{"compound": "monoclinic Cr3Se4 (001)", "space_group": "C2/m, #12", "system": "11.4-Å-thick slab", "method": "DFT-PBE", "surface energy per unit area [J/m^2]": 1.02}
{"compound": "trigonal WSnS2Se2", "space_group": "P3m1, #156", "system": "neutral missing Se atom (next to 3 W), vs. pure elements, 24 atoms/cell", "method": "revPBE", "remark": "doubtful: it includes the strain energy of another functional's geometry", "formation energy E_f [eV]": 3.25}
{"compound": "monoclinic Cu3Al", "space_group": "P21/m, #11", "method": "PET-OMAD-S (machine-learned potential)", "atomic volume [Å3/atom]": 12.2}
{"compound": "theta-aluminum oxide (001)", "system": "21.9-Å-thick slab", "measured": "bulk Al2O3 (α, R-3c): band gap 8.8 eV (300 K)", "method": "DFT-PBE", "calculated smallest valence-to-conduction band gap at the same k-point [eV]": 2.931}